Crystal, Symmetry, Theory, Elastic shear modulus [GPa], Young's modulus of elasticity [GPa], Poisson ratio, ρ_calc [g/cc], Bulk modulus under hydrostatic loading [GPa], AU
Sr₃MgGe₂O₈, C2/c, DFT-r2SCAN, 54.7, 138, 0.26, 4.91, 95.9, 0.42